r2SCAN+SOC gives GdMoO4 (I41/amd) an electronic density of states near the Fermi level (within about 0.4 eV) of 0.357 states/eV per atom, a largest atomic spin magnetic moment of 6.749 Bohr magnetons and a largest absolute orbital contribution to an atom's magnetic moment of 0.079 Bohr magnetons. DFT-LDA predicts that La<sub>5</sub>BaSe<sub>8</sub> (I-4) has an electronic density of states near the Fermi level (within about 0.4 eV) of 0.696 states/eV per atom. MS-B86bl gives Sn<sub>2</sub>Ti<sub>3</sub>Hf (P-3m1) (remark: doubtful: the average over energy may be far from the value at the Fermi level itself, and can even change the other way) an electronic density of states near the Fermi level (within about 0.4 eV) of 0.830 states/eV per atom. r2SCAN meta-GGA gives Co<sub>6</sub>PtIrSi<sub>4</sub> (Pm) ((001)-plane biaxial strain: -1%) an electronic density of states near the Fermi level (within about 0.4 eV) of 0.544 states/eV per atom, an electron spin polarization in an energy window around E<sub>F</sub> of -31.13 % and a largest atomic spin magnetic moment of 1.222 Bohr magnetons. AM05 predicts that AlAuSc (P-62c) has an electronic density of states near the Fermi level (within about 0.4 eV) of 0.458 states/eV per atom. HSE06 hybrid DFT predicts that GaHf<sub>4</sub>S<sub>8</sub> (F-43m) (at the lattice parameters of Ti<sub>4</sub>GaS<sub>8</sub>) has an electronic density of states near the Fermi level (within about 0.4 eV) of 0.246 states/eV per atom, a VRH shear modulus G of 35.80 GPa, a VRH Young's modulus of 97.91 GPa, a C11 of 165.7 GPa, a C12 of 102.0 GPa and a C44 of 38.69 GPa. GGA-PBEsol predicts that Pd<sub>2</sub>MoTi<sub>3</sub> (P-3m1) (pressurized to 4 GPa) has an electronic density of states near the Fermi level (within about 0.4 eV) of 0.976 states/eV per atom. r2SCAN meta-GGA predicts that ThCr2Si2-type LaCo2Si2 (I4/mmm) has an electronic density of states near the Fermi level (within about 0.4 eV) of 0.669 states/eV per atom.